First-principles data

## SrMg4Au (space group Pmma), (100) surface, ending in half a plane of Mg over SrMgAu
r2SCAN results
electron work function: 3.18 eV

## In4Au6Sr (11-20) (space group P-6), SrIn-terminated, with Au beneath
r2SCAN results
electron work function: 3.37 eV

## Ga3RhY2 (100) (space group Cm), terminated by a half layer of Y, with Ga beneath
r2SCAN results
electron work function: 3.77 eV

## NiDyP (10-14) (space group P63/mmc), NiP-terminated, with 2 Dy beneath
r2SCAN results
electron work function: 3.60 eV